Calculated properties

formula & system & method & remark & generalised stacking-fault energy (GSFE) [mJ/m²] \\
\hline
the midpoint of the slip by 1/6[11-2] on (111) in a random fcc Al0.917Si0.083 alloy & without segregation & PBEsol on r²SCAN geometries & not checked against measurements & 134 \\